{"formula": "wurtzite GaN", "case": "vacancy–vacancy defect pair (VGa–VN), charge +2, spin 1, about Cs symmetry, nucleus: Ga with 4 N at 1.87 to 1.97 Å, 4.67 Å from the atom with the most spin", "xc": "r²SCAN on HSE06 geometries", "⁶⁹Ga quadrupole coupling constant [MHz]": -25.1, "Voronoi atomic spin population ρ [electrons]": 0.001}
{"formula": "beta-Ga2O3", "sg": "C2/m", "case": "oxygen-site nitrogen (NO), charge +2, spin 1/2, on the O site with 3 Ga at a mean 1.91 Å, about C1 symmetry, nucleus: Ga with 5 O at 1.90 to 2.00 Å, 2.98 Å from the atom with the most spin", "xc": "PBEsol on HSE06 geometries", "⁶⁹Ga quadrupole coupling constant [MHz]": 27.5, "Voronoi atomic spin population ρ [electrons]": 0.009}